{"formula": "NbVCSn", "sg": "Pmm2", "case": "at 10 GPa", "xc": "r2SCAN", "density of states within about 0.2 eV of the Fermi level [states/eV per atom]": 0.512}
{"formula": "ZrNb3Si4", "sg": "Pmm2", "xc": "MACE-MPA-0 (machine-learned potential)", "remark": "without LO-TO splitting", "highest zone-center phonon frequency [cm-1]": 362}